Calculated properties

Rh4IrPd in P4/mmm was studied in DFT (r2SCAN), where its colour CIELAB (L*) equals 92, its colour CIELAB (a*) equals 0.00, its colour CIELAB (b*) equals 2 and its colour CIELAB (C*) equals 2. Within DFT (r2SCAN), Sc2Co3Ga in R-3m is found to have a bulk modulus of 124 GPa. KV(HPO3)2 in Cmc21, no. 36 was studied in r2SCAN+U, where its gap slope with pressure equals -11.2 meV/GPa, its theoretical gap slope with log volume equals 0.47 eV, its theoretical least direct gap slope with log volume equals 0.47 eV, its log moment slope with log volume equals 0.04 and its hydrostatic bulk modulus equals 42.1 GPa. Within r2SCAN+rVV10, C12H10Br2Te in I41, no. 80 is found to have a mean Bader charge (C) of -0.09 e, a mean Bader charge (H) of 0.08 e, a mean Bader charge (Te) of 1.30 e and a mean Bader charge (Br) of -0.50 e. Within DFT (r2SCAN), Ca2Cu3Ga in P63/mmc, no. 194 is found to have an elastic constant (C11) of 120 GPa, an elastic constant (C12) of 43.7 GPa, an elastic constant (C13) of 43.7 GPa, an elastic constant (C33) of 128 GPa and an elastic constant (C44) of 32.2 GPa. Within r2SCAN+U, KCrF4 in Cmcm, no. 63 is found to have an electron density of states mass of 3.4 m_e, an effective density of conduction states at 300 K of 1.6e+20 per cm³, a distance to the next conduction band of its spin of 0.23 eV, a hole density of states mass of 39 m_e, an effective density of valence states at 300 K of 6.1e+21 per cm³ and a distance to the next valence band of its spin of 0.00 eV. Within DFT (r2SCAN), hafnium zirconate in P-4m2, no. 115 is found to have a theoretical least direct gap slope with log volume of -1.15 eV and a hydrostatic bulk modulus of 188 GPa. Ta5NbRu4 in C2/m, no. 12 was studied in DFT (r2SCAN), where its mean Bader charge (Ta) equals 0.80 e, its mean Bader charge (Nb) equals 0.93 e and its mean Bader charge (Ru) equals -1.23 e. Within hybrid DFT (HSE06), Y4Ge3S12 in R3c, no. 161 is found to have a theoretical least direct gap of 3.01 eV and a theoretical band gap with spin-orbit coupling of 2.92 eV. Sr2PdCuN in P4/mmm, no. 123 was studied in DFT (r2SCAN), where its absorption of a small sphere in water (400 to 700 nm) equals 18 μm²/μm³ and its absorption of a small sphere in water (700 to 1350 nm) equals 4.5 μm²/μm³. Within DFT (r2SCAN), Ba7Au2In2 in Cmmm, no. 65 is found to have a resistivity times mean free path along worst axis of 36.7 ×10⁻¹⁶ Ω m² and a spin polarisation of current of -3 %. Within r2SCAN+rVV10, Ca2PdAl in R3m, no. 160 is found to have a mean Bader charge (Ca) of 1.08 e, a mean Bader charge (Pd) of -2.81 e and a mean Bader charge (Al) of 0.65 e.